{"compound": "MgHg2Zn3Te6", "space_group": "Pmm2", "method": "GGA-PBEsol", "bulk modulus [GPa]": 45}
{"compound": "RhCo3Ni2Pt6", "space_group": "I4/mmm", "method": "r²SCAN", "remark": "doubtful", "bulk modulus [GPa]": 231}